Simulation summary

gas-phase reaction MnI(CO)5 → Mn(CO)5 + I by PBE0-D3(BJ) -> Mn-I distance to the leaving ligand in the reactant 2.684 Å, total Wiberg-Mayer bond order to the leaving ligand 0.43, relaxed force constant of the bond that breaks 124 N/m, Bader charge on the leaving ligand in the reactant -0.39 e, electronic dissociation energy to unrelaxed fragments 250 kJ/mol